Computed values

We ran r²SCAN+rVV10 on Tl3NaCl4 (R3m, No. 160) and found that its E_form is -1.37 eV per atom.

We ran rev-vdW-DF2 on SnNH3IF (P1, No. 1) and found that its E_form is -0.81 eV per atom.

We ran DFT (r2SCAN) on Os3B (R-3c, No. 167) and found that its E_form is 0.38 eV per atom.

When Co2Hf6O (C2/m, No. 12) is calculated with DFT (r2SCAN), the E_form is -0.80 eV per atom.